{"formula": "SnGeO4", "sg": "F222", "xc": "rigid-ion Morse (force field)", "mixing energy relative to SnO2 and GeO2 in the I41/amd structure [meV atom⁻¹]": 41.02}